DFT results

A Cd-on-Zn substitution (Cd_Zn) in intermetallic TiPd2Zn in I4/mmm, tetragonal (Cd doping level: 20%) was studied in hybrid DFT (HSE06) (remark: doubtful: the average over energy may be far from the value at the Fermi level itself, and can even change the other way), where its density of states within about 0.4 eV of the Fermi energy equals 0.428 states/eV per atom.
AlInGa2O6 in P31 was studied in hybrid DFT (HSE06), where its calculated band gap Eg equals 4.08 eV.
A (10-10) slab of lanthanum manganese gallium germanide (La3MnGa3Ge2) in P-62m, hexagonal (film 18.7 angstroms in thickness) was studied in TASK (remark: not the ground state), where its net magnetization equals 0.41 μB/atom.
Neutral Te on the Bi site (Te_Bi) in LiGeBiTe3 in P3m1, trigonal (24 atoms per supercell, pure elements as reference) was studied in DFT (r2SCAN), where its defect formation enthalpy ΔHf equals 1.58 eV.